orthorhombic AuNi2Sn (Ama2), cell parameters taken from AuCu2Sn by DFT-PBEsol → average nearest-neighbor distance ⟨d_NN⟩ 2.633 angstrom, mean distance d_avg of the 12 nearest atoms from the Ni site 2.797 angstrom
Al4PAs3 (Pmm2), on the lattice of Ga4PAs3 by DFT-PBEsol → average nearest-neighbor distance ⟨d_NN⟩ 2.407 angstrom, mean distance d_avg of the 4 nearest atoms from the Al site 2.427 angstrom
tetragonal ordered Ga0.5Al0.5N (P4/mmm), cell parameters taken from ScAlN2 by DFT-PBEsol → average nearest-neighbor distance ⟨d_NN⟩ 2.145 angstrom, mean distance d_avg of the 6 nearest atoms from the Ga site 2.148 angstrom
AuSb3 (P4/mmm), on the lattice of AuBi3 by DFT-PBEsol → average nearest-neighbor distance ⟨d_NN⟩ 2.830 angstrom, average first-shell bond length around the Sb site 3.092 angstrom
TiReSe4, isolated sheet by DFT-PBE → average nearest-neighbor distance ⟨d_NN⟩ 2.527 angstrom, separation of the outermost nuclei along the surface normal 3.326 angstrom, unit-cell parameter a 3.342 angstrom, b 5.886 angstrom, mean distance d_avg of the 6 nearest atoms from the Ti site 2.561 angstrom
ordered W0.5Mo0.5S2, isolated sheet, in-plane ε_xx = ε_yy = +2.25% by DFT (LDA) → average nearest-neighbor distance ⟨d_NN⟩ 2.399 angstrom, separation of the outermost nuclei along the surface normal 3.069 angstrom, shortest center-to-vertex distance in the S coordination polyhedron 2.396 angstrom, longest S bond length in the first coordination shell 2.405 angstrom
zinc blende ZnO, +1.6% strain along [111], no Poisson relaxation by DFT-PBE → average nearest-neighbor distance ⟨d_NN⟩ 2.010 angstrom, shortest center-to-vertex distance in the Zn coordination polyhedron 2.010 angstrom, longest Zn bond length in the first coordination shell 2.014 angstrom
Al2S3 (Cc), -4.5% biaxial strain in the (001) plane, other dimensions held by DFT-PBEsol → average nearest-neighbor distance ⟨d_NN⟩ 2.204 angstrom, shortest center-to-vertex distance in the S coordination polyhedron 2.162 angstrom, longest S bond length in the first coordination shell 2.304 angstrom